ScNi2Pd [P4/mmm, No. 123]; r²SCAN; states at the Fermi level 0.79 per eV per atom
Ho2Co3Ga9 [Cmcm, No. 63]; r²SCAN; states at the Fermi level 0.35 per eV per atom
Ni2IrGa [P4/mmm]; r²SCAN; states at the Fermi level 0.69 per eV per atom
Ti3Ga5 [Cmcm, No. 63]; r²SCAN; states at the Fermi level 0.45 per eV per atom
Sc2Pt3Zn2 [C2/m, No. 12]; r²SCAN; states at the Fermi level 0.41 per eV per atom
TbPt2Si [Pnma, No. 62]; r²SCAN; states at the Fermi level 0.36 per eV per atom
Ba4CuAg3 [Pmm2, No. 25]; r²SCAN; states at the Fermi level 0.75 per eV per atom
TiMn5Rh6 [Cmmm, No. 65]; r²SCAN; states at the Fermi level 0.55 per eV per atom
Ba6Si2I3Cl [C2/m, No. 12]; r2SCAN+rVV10; states at the Fermi level 0.12 per eV per atom
SrPt2GeSb [P21/m]; r²SCAN; states at the Fermi level 0.40 per eV per atom
LaLuNi2Si4 [Amm2]; r²SCAN; states at the Fermi level 0.34 per eV per atom
Ta2Cr4Zn3N3 [C2/c, No. 15]; r²SCAN; states at the Fermi level 0.37 per eV per atom